{"formula": "a-SiO2 with an OH site density of 4.1 sites/nm²", "case": "reaction O-H* + Ta(NMe2)5 → O-Ta(NMe2)4* + HNMe2 (Ta(NMe2)5 = pentakis(dimethylamido)tantalum) at a full inhibitor layer of acetic acid (bound by AcOH + OH* → C2H3O2* + H2O; 3.4 per nm²), 1.45 nm² cell, gas at 10 Pa", "xc": "transition-state theory on ωB97M-V//r2SCAN+rVV10", "remark": "not checked against measurements; one patch of a glass that a learned potential made; the slab has a lower form; with estimated vibrations", "Arrhenius activation energy of the reaction from the adsorbed state at 250 °C [eV]": 1.37, "log10 of the rate constant from the adsorbed state in s⁻¹ at 250 °C": -0.1, "log10 γ (γ = reaction probability per collision) at 250 °C": -15.1}
{"formula": "a-HfO2 with an OH site density of 6.7 sites/nm²", "case": "reaction O-H* + Ru(tmm)(CO)3 → O-Ru(CO)3(tmm·H)* (Ru(tmm)(CO)3 = tricarbonyl(trimethylenemethane)ruthenium) at a full inhibitor layer of trimethoxy(propyl)silane (bound by Si(nPr)(OMe)3 + H* → SiC5H13O2* + CH4O; 2.5 per nm²), less one molecule per cell,, 1.19 nm² cell, gas at 10 Pa", "xc": "transition-state theory on r2SCAN+rVV10", "remark": "not checked against measurements; one patch of a glass that a learned potential made; with estimated vibrations", "Arrhenius activation energy of the reaction from the adsorbed state at 250 °C [eV]": 1.37, "log₁₀ of the Arrhenius prefactor for the surface reaction starting from the adsorbed state, in s⁻¹, at 250 °C": 11.9, "log10 of the rate constant from the adsorbed state in s⁻¹ at 250 °C": -1.3, "log10 γ (γ = reaction probability per collision) at 250 °C": -13.2}
{"formula": "bare Ru(0001)", "case": "reaction Ru(tmm)(CO)3 → C7H5O3Ru* + H* (by C-H scission; Ru(tmm)(CO)3 = tricarbonyl(trimethylenemethane)ruthenium) at a full inhibitor layer of acetylacetone (enol) (bound by Hacac → C5H7O2* + ½ H2; 2.5 per nm²), less one molecule per cell,, 1.57 nm² cell, gas at 10 Pa", "xc": "transition-state theory on rev-vdW-DF2//r2SCAN+rVV10", "remark": "not checked against measurements; from a constrained structure, not a true saddle; the rate leaves out the wait in a deeper state, so may be far too fast; the top may be a constrained point on the way into the layer; with estimated vibrations", "Arrhenius activation energy of the reaction from the adsorbed state at 250 °C [eV]": 0.23, "log10 of the rate constant from the adsorbed state in s⁻¹ at 250 °C": 10.6, "log10 of the reverse rate constant in s⁻¹ at 250 °C": -7.2, "log10 γ (γ = reaction probability per collision) at 250 °C": -1.9}
{"formula": "W(110) (clean surface)", "case": "reaction [C5H7O2]* + Ru(tmm)(CO)3 → [C5H7O2]Ru(tmm)(CO)2* + CO (Ru(tmm)(CO)3 = tricarbonyl(trimethylenemethane)ruthenium) at a full inhibitor layer of acetylacetone (enol) (bound by Hacac → C5H7O2* + ½ H2; 2.7 per nm²), 1.48 nm² cell, gas at 10 Pa", "xc": "transition-state theory on r2SCAN+rVV10", "remark": "not checked against measurements; a higher saddle may lie on the way; from a constrained structure, not a true saddle; the top may be a constrained point on the way into the layer; with estimated vibrations", "Arrhenius activation energy of the reaction from the adsorbed state at 250 °C [eV]": 2.39, "log₁₀ of the Arrhenius prefactor for the surface reaction starting from the adsorbed state, in s⁻¹, at 250 °C": 9.8, "log10 of the rate constant from the adsorbed state in s⁻¹ at 250 °C": -13.2, "log10 of the reverse rate constant in s⁻¹ at 250 °C": -1.7, "log10 γ (γ = reaction probability per collision) at 250 °C": -27.1}
{"formula": "a-Al2O3 with an OH site density of 7.2 sites/nm²", "case": "reaction O-H* + AlMe2(OiPr) → O-AlMe(OiPr)* + CH4 (AlMe2(OiPr) = isopropoxodimethylaluminium) at a full inhibitor layer of acetylacetone (enol) (bound by Hacac + OH* → C5H7O2* + H2O; 3.6 per nm²), 1.11 nm² cell, gas at 10 Pa", "xc": "transition-state theory on optB88-vdW//r2SCAN+rVV10", "remark": "not checked against measurements; one patch of a glass that a learned potential made; the slab has a lower form; with estimated vibrations", "Arrhenius activation energy of the reaction from the adsorbed state at 250 °C [eV]": 1.60, "log10 of the rate constant from the adsorbed state in s⁻¹ at 250 °C": -2.4, "log10 of the reverse rate constant in s⁻¹ at 250 °C": -5.3, "log10 γ (γ = reaction probability per collision) at 250 °C": -7.5}
{"formula": "a-Si3N4 with 4.3 NH2/nm² and 4.3 NH/nm²", "case": "reaction Ru(tmm)(CO)3 → Ru(tmm)(CO)2* + CO (Ru(tmm)(CO)3 = tricarbonyl(trimethylenemethane)ruthenium) at a full inhibitor layer of 2,2,6,6-tetramethyl-3,5-heptanedione (enol) (bound by Hthd + NH2* → C11H19O2* + NH3; 1.7 per nm²), less one molecule per cell,, 1.16 nm² cell, gas at 10 Pa", "xc": "transition-state theory on ωB97M-V//r2SCAN+rVV10", "remark": "not checked against measurements; its edge-sharing tetrahedra may be unusually reactive; one patch of a glass that a learned potential made; the reference layer relaxed to a lower form; the slab has a lower form; with estimated vibrations", "Arrhenius activation energy of the reaction from the adsorbed state at 250 °C [eV]": 1.69, "log10 of the rate constant from the adsorbed state in s⁻¹ at 250 °C": -2.8, "log10 of the reverse rate constant in s⁻¹ at 250 °C": 5.8, "Arrhenius activation energy for desorption of the gaseous product at 250 °C [eV]": 0.19, "log10(k_des/s⁻¹) of the gaseous product at 250 °C": 12.4, "log10 γ (γ = reaction probability per collision) at 250 °C": -12.9}